Relaxed structures from a DFT study of Na on Al's site in Ga3AlP4 (P-43m)

They can include metastable forms and reference structures, such as a clean host or a free molecule. Learned potentials proposed many of the starting structures, and made any amorphous part.

A periodic cell (Al5Ga18NaP24, charge +1, net moment 3 μB), relaxed in DD-RSH-CAM:
48
Lattice="-5.4595 -5.4595 5.4595 -5.4595 5.4595 5.4595 -5.4595 0 -10.9189" pbc="T T T"
P -9.577 -1.365 -6.797
P -6.807 1.353 -6.832
Ga -8.123 -2.685 -5.494
Al -5.441 0.007 -5.479
Ga -8.181 2.728 -5.468
P -6.782 -1.336 -4.101
P -9.537 1.349 -4.114
P -9.347 -3.912 -3.921
P -12.51 3.83 -3.865
Ga -2.763 -0.039 -2.796
Ga -10.94 -2.685 -2.702
Ga -13.646 -0.008 -2.722
Ga -8.171 0.001 -2.743
Ga -10.849 2.665 -2.685
P -4.097 -1.36 -1.372
P -9.539 -1.336 -1.357
P -6.809 1.364 -1.38
P -9.541 4.097 -1.359
P -12.272 1.33 -1.347
Ga -8.177 -2.72 -0.016
Al -10.905 -0.006 0.022
Al -5.457 0.01 -0.029
Ga -8.178 2.713 -0.012
Na -0.179 0.094 0.158
P -9.559 -4.08 1.325
P -6.819 -1.335 1.329
P -4.099 1.355 1.344
P -6.816 4.083 1.342
P -12.264 -1.376 1.35
P -9.547 1.364 1.356
Ga -10.911 -2.736 2.718
Ga -5.417 -2.684 2.668
Ga -8.182 0.002 2.717
Ga -10.906 2.728 2.715
Ga -5.461 2.731 2.72
Ga -13.589 -0.039 2.758
Ga -2.782 0.029 2.771
P -7.01 -3.898 3.875
P -9.573 -1.338 4.074
P -6.808 1.349 4.08
P -12.257 1.378 4.105
P -4.051 4.044 4.051
Ga -8.232 2.663 5.4
Ga -8.231 -2.68 5.477
Al -10.933 -0.008 5.454
Al -5.468 0.008 5.468
P -6.82 -1.353 6.815
P -9.569 1.325 6.821

A periodic cell (Al5Ga18NaP24, net moment 2 μB), relaxed in DD-RSH-CAM:
48
Lattice="-5.4595 -5.4595 5.4595 -5.4595 5.4595 5.4595 -5.4595 0 -10.9189" pbc="T T T"
P -6.836 1.315 -6.828
Ga -8.114 -2.699 -5.51
Al -5.447 -0.006 -5.49
Ga -8.216 2.719 -5.508
Na -10.928 -5.124 -5.446
P -6.788 -1.344 -4.094
P -9.562 1.36 -4.104
P -4.117 1.365 -4.128
P -9.278 -3.857 -3.823
Ga -2.788 -0.081 -2.794
Ga -10.963 2.715 -2.752
Ga -10.968 -2.701 -2.666
Ga -13.648 -0.073 -2.721
Ga -8.197 0.003 -2.749
Ga -5.471 2.719 -2.737
P -12.273 1.312 -1.365
P -6.822 1.348 -1.372
P -9.57 4.055 -1.364
P -4.095 -1.396 -1.346
P -9.554 -1.336 -1.338
Ga -8.189 -2.728 -0.004
Al -10.928 -0.001 0.031
Al -5.451 -0.001 -0.028
Ga -8.19 2.706 -0.004
P -12.285 -1.397 1.345
P -6.825 -1.34 1.337
P -1.394 -1.393 1.389
P -9.555 1.349 1.369
P -4.105 1.316 1.365
P -6.812 4.053 1.359
Ga -5.406 -2.704 2.663
Ga -2.735 -0.074 2.72
Ga -8.181 0.002 2.745
Ga -10.909 2.72 2.732
Ga -13.592 -0.081 2.789
Ga -5.416 2.721 2.752
P -7.096 -3.861 3.819
P -4.123 -1.375 4.125
P -9.592 -1.343 4.089
P -12.261 1.364 4.123
P -6.818 1.361 4.101
Ga -8.264 -2.698 5.5
Al -10.936 -0.009 5.487
Al -5.462 0.006 5.46
Ga -8.168 2.715 5.503
P -6.799 -1.377 6.794
P -9.547 1.312 6.822
P -9.536 -1.379 9.536

A periodic cell (Al5Ga18NaP24, charge -1, net moment 1 μB), relaxed in DD-RSH-CAM:
48
Lattice="-5.4595 -5.4595 5.4595 -5.4595 5.4595 5.4595 -5.4595 0 -10.9189" pbc="T T T"
P -6.799 1.33 -6.868
Al -5.439 0.012 -5.489
Ga -8.186 -2.695 -5.413
Ga -8.122 2.657 -5.423
P -6.788 -1.309 -4.104
P -9.582 1.374 -4.084
P -9.47 -4.022 -4.029
Ga -13.581 0.053 -2.785
Ga -10.876 -2.72 -2.736
Ga -5.466 -2.704 -2.72
Ga -8.198 0.009 -2.737
Ga -2.753 0.064 -2.741
Ga -10.984 2.726 -2.706
P -4.078 -1.359 -1.37
P -6.828 1.383 -1.381
P -9.558 4.098 -1.384
P -6.795 -4.079 -1.32
P -9.568 -1.319 -1.337
P -12.286 1.348 -1.297
Na -16.231 -0.121 -0.136
Al -5.455 0.013 -0.053
Ga -8.187 -2.696 -0.003
Al -10.923 0.004 0.042
Ga -8.208 2.735 -0.013
P -9.578 -4.071 1.32
P -6.816 -1.302 1.321
P -4.078 1.334 1.315
P -12.296 -1.347 1.388
P -9.563 1.38 1.38
P -6.863 4.101 1.365
Ga -10.916 -2.715 2.722
Ga -5.514 -2.696 2.722
Ga -2.74 -0.06 2.715
Ga -8.192 0.005 2.732
Ga -5.512 2.66 2.655
Ga -13.644 0.061 2.757
P -3.818 3.815 3.81
P -6.88 -4.03 4.012
P -4.12 -1.363 4.114
P -9.586 -1.329 4.103
P -6.847 1.373 4.115
Ga -8.184 -2.725 5.406
Al -5.455 0.011 5.446
Al -10.939 -0.006 5.488
Ga -8.216 2.729 5.52
P -6.793 -1.371 6.788
P -9.607 1.349 6.841
P -6.876 4.026 6.874

A periodic cell (Al5Ga18NaP24, charge -2), relaxed in DD-RSH-CAM with forces of up to 0.12 eV/Å left:
48
Lattice="-5.4595 -5.4595 5.4595 -5.4595 5.4595 5.4595 -5.4595 0 -10.9189" pbc="T T T"
P -6.792 1.319 -6.862
Al -5.43 0.004 -5.507
Ga -8.171 2.694 -5.525
Na -10.921 -5.431 -5.446
Ga -8.174 -2.702 -5.42
P -6.774 -1.31 -4.106
P -9.561 1.38 -4.101
P -9.449 -3.973 -3.986
Ga -2.737 0.052 -2.75
Ga -10.882 -2.7 -2.714
Ga -5.46 -2.71 -2.718
Ga -13.638 -0.063 -2.725
Ga -8.202 0.006 -2.746
Ga -10.983 2.687 -2.704
P -4.065 -1.371 -1.376
P -6.825 1.375 -1.387
P -9.547 4.073 -1.39
P -6.798 -4.083 -1.318
P -9.57 -1.301 -1.317
P -12.301 1.317 -1.304
Al -5.442 0.007 -0.062
Ga -8.19 -2.697 -0.002
Ga -8.191 2.734 -0.002
Al -10.941 0.006 0.061
P -9.58 -4.081 1.318
P -6.811 -1.3 1.314
P -4.081 1.319 1.302
P -12.317 -1.373 1.373
P -9.556 1.375 1.384
P -6.834 4.074 1.386
Ga -10.922 -2.71 2.715
Ga -5.497 -2.701 2.709
Ga -2.746 -0.062 2.722
Ga -8.179 0.008 2.743
Ga -13.641 0.053 2.748
Ga -5.398 2.69 2.702
P -6.919 -3.98 3.985
P -4.021 3.989 4.013
P -4.125 -1.364 4.123
P -9.603 -1.314 4.102
P -6.819 1.379 4.099
Ga -8.202 -2.707 5.413
Al -10.949 0 5.505
Al -5.461 0.006 5.459
Ga -8.213 2.692 5.516
P -6.796 -1.365 6.793
P -9.588 1.318 6.858
P -6.911 3.979 6.91

A periodic cell (Al5Ga18NaP24, charge -1, net moment 1 μB), relaxed in DD-RSH-CAM:
48
Lattice="-5.4595 -5.4595 5.4595 -5.4595 5.4595 5.4595 -5.4595 0 -10.9189" pbc="T T T"
P -6.826 1.299 -6.851
Ga -8.133 -2.667 -5.532
Al -5.431 0.006 -5.496
Ga -8.21 2.692 -5.535
Na -10.775 -5.282 -5.292
P -6.788 -1.33 -4.108
P -9.573 1.361 -4.11
P -4.108 1.36 -4.129
P -9.254 -3.789 -3.794
Ga -8.207 0.009 -2.756
Ga -10.999 -2.67 -2.683
Ga -5.449 -2.721 -2.728
Ga -2.722 0.026 -2.732
Ga -10.994 2.688 -2.741
Ga -5.462 2.725 -2.747
P -4.084 -1.374 -1.371
P -12.3 1.296 -1.35
P -6.831 1.361 -1.389
P -9.577 4.049 -1.377
P -6.811 -4.085 -1.34
P -9.571 -1.325 -1.341
Ga -8.199 -2.713 0
Al -10.942 0.001 0.04
Al -5.452 0.004 -0.047
Ga -8.19 2.718 -0.002
P -12.302 -1.405 1.337
P -6.826 -1.318 1.313
P -4.101 1.334 1.319
P -9.566 1.358 1.366
P -6.837 4.075 1.368
Ga -5.525 -2.733 2.697
Ga -2.76 -0.072 2.692
Ga -8.19 -0.004 2.733
Ga -5.426 2.708 2.719
Ga -13.599 -0.069 2.783
P -6.885 -4.032 4.026
P -4.065 4.033 4.049
P -4.152 -1.371 4.09
P -9.606 -1.331 4.087
P -6.828 1.36 4.09
Ga -8.22 -2.738 5.39
Al -10.944 -0.009 5.488
Al -5.471 -0.001 5.45
Ga -8.197 2.704 5.495
P -6.836 -1.368 6.768
P -9.591 1.332 6.83
P -6.881 4.019 6.868
Ga -8.22 -0.071 8.175
